Simulation summary

Ca3YCuSi7 (space group P-6m2) by r2SCAN -> shear modulus 42 GPa, E-modulus 106 GPa